First-principles data

Within RPBE, the (001) surface of Au2GaGe3As (Pmma) is found to have an energy of adsorption of OH (GGA-RPBE) of -0.59 eV.

Within DFT (r2SCAN), In2Ti4N3 (P-3m1) is found to have a V/N of 13.1 Å3/atom.

TiNbMo (P3m1) was studied in RPA on RPBE's orbitals, for r2SCAN's lowest face, where its RPA surface energy equals 2.54 J m⁻².

Fe5Al6 (Immm) was studied in DFT (r2SCAN), where its mass density equals 5.03 g/cc, its formation energy with respect to competing phases equals 48 meV per atom, its crystal binding energy relative to isolated atoms equals 4.29 eV atom⁻¹ and its density of states at the Fermi energy equals 0.40 per eV per atom.